DFT results

incorporated water (one molecule, as H2O or two hydroxyls) in low-density InGaZnO₄ glass (ρ = 4.75 g·cm⁻³), Fermi level at the conduction band minimum, against water vapour | DD-PBE0 (remark: a learned potential made the glass; not checked against measurements, and a related check on crystals missed; without dispersion) | standard deviation over sites beside voids of the formation energy (charge 0, as two hydroxyls): 0.44 eV | standard deviation over sites beside voids of the formation energy (charge 0, as a whole molecule): 0.22 eV
SF₆ on Si(100)(2×1) with a single OH and a single H on each dimer, the OH groups aligned on one side of the row, associative (non-dissociative) adsorption at 0.85 nm⁻² | RPBE-D3//r²SCAN+rVV10 (remark: not checked against measurements; at best metastable, as a reacted form is lower in r2SCAN+rVV10) | adsorption energy (negative if bound): -0.17 eV
(001)Si/SiO₂ structure (model no. 2), O atom (bonded to 2 Si at 1.62 Å with an angle of 124°; 3.3 Å from the defect's centre; 5.0 Å into the amorphous SiO2 from the interface) at an O vacancy (charge 0; 5.2 Å into the amorphous SiO2 from the interface) in a stack | r²SCAN ΔSCF on HSE06 geometries (remark: atoms' shifts narrowly missed their lab check; one small model of the interface) | O 1s core-level shift relative to the same atom in the defect-free structure: 0.06 eV
Si substituting for Ni at the (011) twin boundary in MnP-type NiSi, one antisite atom per 0.66 nm² | RPBE (remark: not checked against measurements) | E_seg(free surface) − E_seg(interface) per antisite atom in the Rice-Wang model, with E_seg negative if bound and the most stable site on either fracture surface: -1.15 eV
gamma-VH2 [Fm-3m] | optB88-vdW//rev-vdW-DF2 (remark: not checked against measurements) | ΔH_f: -0.2 eV atom⁻¹
the gas-phase dissociative electron attachment e⁻ + MoCp2(NH2)2 → MoCp2(NH2) + NH2⁻ | ωB97M-V//ωB97X-D3(BJ) (remark: not checked against measurements) | minimum energy thermochemically required for the reaction at 0 K: 1.31 eV
gas-phase reaction TiCp(NMe2)3 + H2 → TiCpH(NMe2)2 + HNMe2 | PBE0-D3(BJ) (remark: not checked against measurements) | Δ‡H (one step, 298 K, from separated reactants): 111.1 kJ mol⁻¹ | entropy of the transition state relative to the separated reactants at 298 K and 1 bar, single step: -138 J/(mol K)
fluorine interstitial (F_i) in a-In-Ga-Zn-O with In:Ga:Zn = 2:1:3, site of a twofold-coordinated fluoride anion at charge -1, F–Zn distances of 2.00 and 2.23 Å, Fermi energy at the conduction band edge, with respect to ½F₂ | HSE06 (remark: a learned potential made the glass; not checked against measurements; one site in one model) | defect formation energy E^f[X^q] for q = -1: -2.93 eV
adsorbate-free Ru(0001), surface Ru atom (bonded to 9 Ru, and to O of the adsorbate; 0.1 Å above the adsorbate-free surface's top heavy atom; one of 5 alike) beside reacted O3 (split into 3 × O (on Ru)), surface concentration Γ = 0.99 nm⁻² | RPBE ΔSCF on r²SCAN+rVV10 geometries (remark: other products may be lower) | BE(Ru 3d5/2) relative to the Fermi edge with single-line experimental calibration: 279.95 eV | XPS chemical shift of Ru 3d5/2 from the substrate component: -0.04 eV
adsorbed CHC layer on N-terminated ε-phase TaN(101̄1), lateral cell area: 1.12 nm² | rev-vdW-DF2 (remark: not checked against measurements) | average formation energy per adsorbate with respect to CH₄ and H₂ gases, 0.9 adsorbates/nm²: 1.87 eV | average formation energy per adsorbate with respect to CH₄ and H₂ gases, 2.7 adsorbates/nm²: 1.97 eV | average formation energy per adsorbate with respect to CH₄ and H₂ gases, 3.6 adsorbates/nm²: 1.96 eV | average formation energy per adsorbate with respect to CH₄ and H₂ gases, 4.5 adsorbates/nm²: 2.37 eV | average formation energy per adsorbate with respect to CH₄ and H₂ gases, 5.4 adsorbates/nm²: 2.65 eV | average formation energy per adsorbate with respect to CH₄ and H₂ gases, 6.3 adsorbates/nm²: 2.90 eV
one Re atom on free-standing graphene with a divacancy whose 4 rim atoms are replaced by N, where it lands | r²SCAN+rVV10 (remark: this method missed its lab check) | absolute out-of-plane displacement from the sheet mid-plane: 0.38 Å
reaction Rh(cod)(Cp)* → Rh(Cp)* + cod* on Rh(111) precovered with 5.7 NH per nm², 1.57 nm² cell, cod: 1,5-cyclooctadiene | RPBE//rev-vdW-DF2 (remark: DFT didn't follow the whole path; it binds differently on the clean surface; the clean surface's value is doubtful) | ΔΔE_TS (covered − clean, each vs. gas phase): 0.88 eV
clean tungsten (110) surface, reaction Mo(NMe2)4 → Mo(NMe2)3* + NMe2* (Mo(NMe2)4 = tetrakis(dimethylamido)molybdenum), slab cell with a surface area of 1.13 nm² | rev-vdW-DF2//r²SCAN+rVV10 (remark: r2SCAN+rVV10 missed its lab check on barriers; a higher saddle may lie on the way; a lower, reacted state exists; other bonds change too; the adsorbed molecule has a nearly broken bond) | activation energy E_a referenced to the adsorbed state: 0.05 eV
Hf–O bond scission in Hf(OH)₂F-OHf(OH)₃, a molecular model of HfO₂, via acidic hydrolysis with H₃O⁺ in water, 3 extra explicit H2O, [etchant] = 1 M, hydrolysis pathway | B3LYP-D4/C-PCM (remark: this method missed its lab check; the metal has fewer neighbors than in many solids, so may react far more easily than its film; the metal may hold too few waters; ωB97M-V's barriers on metals are below measured ones; forms with a further bridge, which can be much lower, were left out) | increase in Gibbs energy at 25 °C across the pair of points setting the barrier in ωB97M-V: 53.4 kJ mol⁻¹
clean copper (111) surface, reaction Ru(EtCp)2 → C14H17Ru* + H* (by C-H scission; Ru(EtCp)2 = bis(ethylcyclopentadienyl)ruthenium) at a full inhibitor layer of ethanethiol (bound by EtSH → C2H5S* + ½ H2; 6.1 per nm²), less one molecule per cell,, slab cell with a surface area of 1.48 nm² | r²SCAN+rVV10 (remark: not checked against measurements) | TS energy relative to separated reactants: 0.80 eV | activation energy E_a referenced to the adsorbed state: 1.58 eV | inhibitor-induced shift in transition-state energy (inhibited minus uninhibited surface, each at its best site): 0.84 eV | reaction energy from the separated reactants to the adsorbed products: 0.15 eV
gaseous CBrI, name: bromoiodomethylene | ωB97M-V//ωB97X-D3(BJ) | C 2p character of the added electron's orbital in the geometry-optimised anion: 75 % | Br 4p character of the added electron's orbital in the geometry-optimised anion: 11 % | I 5p character of the added electron's orbital in the geometry-optimised anion: 11 % | excess-electron orbital RMS radius (optimised anion): 1.7 Å
solid Ru(C5Me5)(CO)2Cl, molecular crystal, space group P21/c, Z = 4 in the primitive cell | r²SCAN-D4//rev-vdW-DF2 (remark: the same calculation in rev-vdW-DF2 missed its lab check on differences between like compounds) | ΔE_sub (static, no vibrations): 107.8 kJ mol⁻¹ | enthalpy of sublimation at 298 K, estimated as the static sublimation energy minus 2RT: 102.8 kJ mol⁻¹ | D4 contribution to ΔE_sub (static): 55.4 kJ mol⁻¹
amorphous oxide with a metal composition of In:Ga:Zn = 2:1:1, O atom (neighbours Zn at 1.89 Å (which has 3 O), Zn at 2.01 Å (4 O), In at 2.11 Å (5 O), In at 2.27 Å (6 O); 2.7 Å from the defect) at an O vacancy (charge +1; the missing O was bonded to 2 In and 2 Zn; nearest metals Zn at 2.2 Å, In at 2.2 Å, In at 2.3 Å, Zn at 2.5 Å and Zn at 3.5 Å) | r2SCAN (remark: not checked against measurements; a learned potential made the glass; it may ionize in a larger cell; this form is never the stable one in HSE06) | oxygen-17 isotropic hyperfine coupling (HFC): -58.1 MHz | oxygen-17 principal hyperfine parameter A of smallest magnitude: -51.7 MHz | principal ¹⁷O HFCC (middle in magnitude): -52.2 MHz | principal ¹⁷O hyperfine coupling constant of largest magnitude: -70.4 MHz
bilayer α-In₂Se₃ (tetrahedral sides facing away from each other) sliding from AbBcA BaCcB to AbBcA CbAaC stacking, biaxial strain ε = +4%, site order: bottom to top, uppercase = anion | rev-vdW-DF2 (remark: not checked against measurements; rough, as the gap is nearly or fully closed; sensitive to the choice of valence shells) | shear DW energy (FK model): 0.684 eV/nm | line energy of a tensile domain wall in the Frenkel-Kontorova model: 1.222 eV/nm | FK-model width of a tensile domain boundary: 4.74 nm
a 5-atom Au cluster on monolayer 1T-HfS2, lowest form found, unreacted with the surface | rev-vdW-DF2 (remark: the same calculation in r2SCAN+rVV10 missed its lab check; rests on an intact structure that is metastable against reacting with the surface) | average adatom–adatom binding energy per atom of the cluster, isolated-adatom reference (positive = attractive): 1.08 eV | detachment energy of one atom to an isolated adatom: 1.53 eV
alpha-cristobalite SiO₂ (101) surface carrying 4.9 × 10¹⁴ single silanols/cm², band of the antisymmetric Si-H stretch of SiH2 bonded to I and O (one mode per cell) at the reacting site before the step O-SiH2I* + H2O → O-SiH2(OH)* + HI (earlier: SiH2I2 binds at O-H and loses I as HI), A_cell = 1.6 nm² | rev-vdW-DF2 | average bond length for the stretching mode: 1.483 Å
t-phase HfO₂ (P42/nmc) with 6.25% Yb (cation-site basis) and 1.56% compensating O vacancies (O-site basis), 0 GPa, Hf₃₀Yb₂O₆₃ quasirandom supercell, single configuration | LDA (remark: not checked against measurements) | shortest cell edge in the pseudocubic setting: 5.016 Å | middle pseudocubic lattice parameter: 5.023 Å | longest pseudocubic axis: 5.080 Å
ferroelectric LiTaO3 [R3c], B on O's site, with the pure elements as reservoirs | HSE06 (remark: not checked against measurements) | formation energy at the VBM for charge state +3: -5.31 eV | formation energy at the VBM for charge state -1: 13.10 eV | formation energy at the VBM for charge state -3: 22.34 eV
the gas-phase dissociative electron attachment e⁻ + ScCl3(OH2) → ScCl2(OH2)⁻ + Cl | CCSD(T)//ωB97X-D3(BJ) (remark: not checked against measurements) | minimum energy thermochemically required for the reaction at 0 K: 4.47 eV